DFT results

bare Pt(111), Xe atom (bonded to Pt of the surface) of reacted XeF2 (split into Xe (on Pt) and 2 × F (on Pt)), coverage 0.94 per nm² by r²SCAN ΔSCF on r²SCAN+rVV10 geometries (remark: not checked against measurements; other products may be lower) -> core-level Xe 3d5/2 binding-energy shift (relative to Xe bonded to 2 F in gaseous XeF2, after adding the adsorbate-free surface's work function) -5.13 eV, initial-state part of the Xe 3d5/2 shift (relative to Xe bonded to 2 F in gaseous XeF2, after adding the adsorbate-free surface's work function) -2.53 eV, final-state (screening) part of the Xe 3d5/2 shift (relative to Xe bonded to 2 F in gaseous XeF2, after adding the adsorbate-free surface's work function) -2.60 eV